Computed values

* P42/nmc tetragonal HfO2, Ca on 3.12% of cation sites, compensating O vacancies on 1.56% of O sites, epitaxially strained to the (111) plane of the polar phase at 0% biaxial strain, in its own lowest-energy orientation, single Hf31CaO63 SQS: GGA-PBEsol (remark: the same calculation in r2SCAN+rVV10 missed its lab check; the tetragonal cell is distorted, and is tetragonal only on average; linear only in small fields) mean static dielectric constant at fixed strain 39.6, static κ normal to the film at fixed strain, fourfold axis about 55° off the film normal 36.3, smallest principal component of the clamped static dielectric tensor 22.3, intermediate principal value of the clamped static dielectric tensor 41.9, ε_max^S (static, largest principal value) 54.5
* (MeCp)Ir(CHD)/O2/CH3OH thermal ALD process for Ir on Ir(111), doses: 10 Pa for 2 s then 100 Pa for 10 s then 100 Pa for 10 s, with 5 s purges, chd: 1,3-cyclohexadiene: a mean-field microkinetic model on rev-vdW-DF2 (worse than guessing on published processes) (remark: this model missed its lab check; the model has no sink for the precursor's carbon, so any that stays limits growth; no growth of Ir; that may be false, as this functional puts deposition too far uphill) net number of Ir atoms deposited per unit area per cycle at 200 °C 0.024 atoms/nm²
* non-crystalline SiO2 with 4.1 surface OH groups per square nanometer, reaction pyrrole → NC4H4* + H* (by N-H scission, opening one of the surface's Si-O bonds), 1.45 nm² periodic slab model: r2SCAN+rVV10 (remark: one patch of a glass that a learned potential made; the slab has a lower form) H–O separation at the saddle point for the bond that forms 1.17 Å, N–Si separation at the saddle point for the bond that forms 1.99 Å, dTS(N–H) of the bond cleaved in the reaction 1.31 Å, dTS(O–Si) of the bond cleaved in the reaction 1.85 Å, lower bound on the magnitude of the imaginary vibrational frequency at the transition state 1038 cm^-1
* molecular O2 interstitial defect in amorphous InZnO (In/Zn = 1/1), at a site beside a void where it rests at charge 0 as a triplet O2 molecule, with O bonded to Zn at 2.39 Å, and O bonded to Zn at 2.46 Å, Fermi level at the conduction band minimum, against O2 gas: HSE (remark: a learned potential made the glass; not checked against measurements, and a related check on crystals missed; without dispersion; one site in one model; includes a lasting rearrangement of the glass) ΔEf (charge -2) 0.58 eV